Simulation summary

Formula & System & Method & Mean displacement of the anion sublattice relative to the cation sublattice [Å] & Path-averaged Z* per anion [e] \\
\hline
polar orthorhombic (Pca21) HfO2 with La on 6.25% of the cation sites and F on 3.12% of the anion sites & stress-free, one quasi-random Hf30La2O62F2 cell, uniform polarization reversal with oxygen crossing the cation planes, through Pbcm & r2SCAN+rVV10 & 0.722 & -1.98 \\